Computed values

| Formula | System | Method | Remark | Result |
|---|---|---|---|---|
| amorphous InGaZnO4 (cooled at 270 K/ps) | In atom (with a share of the trapped electrons; neighbours O at 2.09, 2.22, 2.25 and 2.26 Å; nearest metal In at 2.68 Å; 2.05 Å from the defect) at an O vacancy (charge 0; the missing O was bonded to 3 In and 1 Ga; nearest metals In at 1.5 Å, In at 2.1 Å, In at 2.4 Å, Ga at 2.8 Å and In at 3.7 Å) | LAK on r2SCAN geometries | such values missed their lab check, which had only other elements; a learned potential made the glass | ¹¹⁵In quadrupolar coupling constant C_Q -406 MHz; asymmetry η$_Q$ of the quadrupole coupling tensor 0.39 |
| amorphous SiO$_2$ film surface with an areal OH density of 4.1/nm² | reaction O-H* + HfCp2Cl2 → O-Hf(C5H5)Cl2* + CpH (HfCp2Cl2 = dichlorobis(cyclopentadienyl)hafnium) at a full inhibitor layer of (dimethylamino)trimethylsilane (bound by SiMe3(NMe2) + H* → SiC3H9* + C2H7N; 2.8 per nm²), less one molecule per cell,, 1.45 nm² supercell, gas pressure 10 Pa | transition-state theory on r2SCAN+rVV10 | not checked against measurements; one patch of a glass that a learned potential made; the slab has a lower form; with estimated vibrations | log10 of the prefactor of the reaction from the adsorbed state in s⁻¹ at 250 °C 10.6; log10 of the surface reaction rate constant relative to the adsorbed state, k in s⁻¹, T = 250 °C -7.7 |